Simulation summary

With transition-state theory on rev-vdW-DF2//r²SCAN+rVV10, we obtain for the reaction GeCl4 → GeCl3* + Cl* (opening one of the surface's Si-O bonds) on dried a-SiO2 with strained, exposed Si sites and 1.4 free OH/nm² (lateral cell area 1.45 nm², under 10 Pa of gas) (remark: this method missed its lab check on sticking probabilities; one patch of a glass that a learned potential made; the slab has a lower form; with estimated vibrations) a log10[k(250 °C)/s⁻¹] for the adsorbed precursor state reacting of 7.2.